Q: What does HSE06 give for Al_Si in low quartz (SiO2) (remark: a lower state may be missing; not checked against measurements)?
A: The zero-phonon line (ZPL) for electron capture at q = 0 is 6.48 eV, the Franck–Condon shift for electron capture at charge 0 is 1.34 eV, the average vibrational quantum for electron capture by a centre of charge 0 is 93 meV, the lower bound on the HR factor for electron capture at charge 0 is 14.4, the classical electron capture barrier for charge state 0 is 4.92 eV and the emission maximum assuming radiative electron capture by a center of charge 0 is 5.14 eV.

Q: What does DD-RSH-CAM give for F_O in macedonite (TiPbO3) (Wyckoff 1b site, 1-fold coordinated by Ti, mean neighbour distance 1.76 Å) (remark: this method missed its lab check on levels)?
A: The ZPL energy for hole capture by the 0 charge state is 2.33 eV, the lattice relaxation energy for hole capture by the 0 charge state is 1.19 eV, the average phonon energy for hole capture in charge state 0 is 81 meV, the lower bound on the Huang–Rhys factor S for hole capture in charge state 0 is 14.7, the classical barrier height E_b for nonradiative h⁺ capture at q = 0 is 0.28 eV and the peak emission energy E_em for hole capture at charge 0 (if radiative) is 1.14 eV.

Q: What does r2SCAN with HSE06 band edges + a polaron self-interaction correction give for Li on Mg's site in MgO (Fm-3m) (remark: this method missed its lab check on levels)?
A: The zero-phonon line (ZPL) for electron capture at q = 0 is 5.32 eV, the Franck–Condon shift for electron capture at charge 0 is 1.14 eV, the average vibrational quantum for electron capture by a centre of charge 0 is 70 meV, the lower bound on the HR factor for electron capture at charge 0 is 16.3, the classical electron capture barrier for charge state 0 is 3.83 eV and the PL FWHM (300 K, electron capture, initial charge 0) is 0.71 eV.

Task: estimate the DD-RSH-CAM result for Zr_Al in YAG (Al5Y3O12) (Ia-3d, cubic) (Wyckoff 16a site, 6-fold coordinated by O, mean neighbour distance 1.92 Å) (remark: a lower state may be missing; a charge may not be stable; this method missed its lab check on levels).
Answer: ZPL energy for hole capture by the 0 charge state 7.13 eV, lattice relaxation energy for hole capture by the 0 charge state 1.31 eV, average phonon energy for hole capture in charge state 0 65 meV, lower bound on the Huang–Rhys factor S for hole capture in charge state 0 20.3, classical barrier height E_b for nonradiative h⁺ capture at q = 0 6.44 eV and peak emission energy E_em for hole capture at charge 0 (if radiative) 5.81 eV

Q: What does DD-RSH-CAM give for Mo_Sn in cassiterite (SnO2)?
A: The zero-phonon line (ZPL) for electron capture at q = +2 is 2.33 eV, the Franck–Condon shift for electron capture at charge +2 is 0.90 eV, the average vibrational quantum for electron capture by a centre of charge +2 is 84 meV, the lower bound on the HR factor for electron capture at charge +2 is 10.8, the classical electron capture barrier for charge state +2 is 0.57 eV and the emission maximum assuming radiative electron capture by a center of charge +2 is 1.43 eV.

Q: What does DD-RSH-CAM give for Mg_Si in sinoite (Si2ON2)?
A: The zero-phonon line (ZPL) for electron capture at q = -1 is 5.12 eV, the Franck–Condon shift for electron capture at charge -1 is 1.26 eV, the average vibrational quantum for electron capture by a centre of charge -1 is 99 meV, the lower bound on the HR factor for electron capture at charge -1 is 12.8, the classical electron capture barrier for charge state -1 is 2.93 eV and the emission maximum assuming radiative electron capture by a center of charge -1 is 3.85 eV.

Task: estimate the r2SCAN with HSE06 band edges result for Rh_Zr in tetragonal ZrO2.
Answer: zero-phonon line (ZPL) for electron capture at q = 0 2.96 eV, Franck–Condon shift for electron capture at charge 0 0.86 eV, average vibrational quantum for electron capture by a centre of charge 0 76 meV, lower bound on the HR factor for electron capture at charge 0 11.3, classical electron capture barrier for charge state 0 1.28 eV and PL FWHM (300 K, electron capture, initial charge 0) 0.64 eV

Task: estimate the HSE06 result for Hf_Al in zinc-blende AlSb (remark: this method missed its lab check on levels).
Answer: ZPL energy for hole capture by the 0 charge state 1.06 eV, lattice relaxation energy for hole capture by the 0 charge state 0.09 eV, peak emission energy E_em for hole capture at charge 0 (if radiative) 0.97 eV and emission linewidth at 300 K for hole capture by the 0 charge state 0.16 eV